DFT results

When a (1 1 1)-oriented face-centered cubic ruthenium surface (d_slab = 19.8 Å) is calculated with DFT (PBEsol), the work function is 5.25 eV. In the lab, Ru (hcp, P63/mmc) shows a work function of 4.71 eV (298 K). We ran DFT-LDA on a (010) slab of ordered Sn₀.₅Ge₀.₂₅Si₀.₂₅ (thickness t ≈ 8 Å (ordered-cell indices), As substitution at the outermost Ge sites) and found that its work function is 4.54 eV. We ran DFT-LDA on the (100) surface of IrPtSi2 [Pmn21] (3.5 Å film) and found that its work function is 4.84 eV. When a (0 1 0)-oriented GeSiTi surface [Fdd2] (d_slab = 6.5 Å) is calculated with DFT (PBEsol), the work function is 4.02 eV. We ran RPBE on the (110) surface of LaO [Fm-3m] (10.8 Å film) and found that its work function is 2.56 eV. We ran DFT (PBE) on a (0001)-oriented AuMg₃ surface [P6₃/mmc] (d_slab = 17.2 Å) and found that its work function is 3.30 eV. When a two-dimensional structure of germanium diselenide [P3̄m1] (thickness of 4 layers) is calculated with optB88-vdW, the work function is 5.96 eV. We ran DFT (PBE) on a two-dimensional structure of MoReS₄ [Cm] (thickness of 2 layers) and found that its work function is 4.38 eV. When a (112̄0)-oriented copper chromium disulfide surface [R3m] (d_slab = 5.2 Å) is calculated with DFT (PBE), the work function is 4.89 eV. We ran DFT-LDA on the (100) surface of SrAuSi3 [I4mm] (8.8 Å film) and found that its work function is 3.70 eV. We ran r2SCAN meta-GGA on a (010) slab of ordered NiGe₀.₅Si₀.₅ (thickness t ≈ 12 Å (ordered-cell indices), Ti substitution at the outermost Ge sites) (remark: doubtful) and found that its work function is 4.13 eV. When a (111) slab of Fe₃Pt (thickness ≈ 11 Å, Mn substituted for the outermost Fe) is calculated with DFT (PBEsol), the work function is 4.81 eV. We ran rev-vdW-DF2 on a (101̄0)-oriented CSi₂ surface [P3̄m1] (d_slab = 8.3 Å) and found that its work function is 4.95 eV. We ran DFT-LDA on a sheet of VS2 [P-3m1] (3 layers) and found that its work function is 5.78 eV. When a (001) film of FeB (about 7 Å thick) is calculated with RPBE, the work function is 4.84 eV. We ran DFT (PBE) on a (1 0 1)-oriented AuTl₂ surface [I4/mcm] (d_slab = 11.1 Å) and found that its work function is 3.55 eV.